B6PAs3Sb2 (P3m1) by GAM → harmonic mean of the directional hole effective masses 0.328 m0
Fe1 Rb1 S2 (C2/c) by r²SCAN+rVV10 → computed band gap 1.32 eV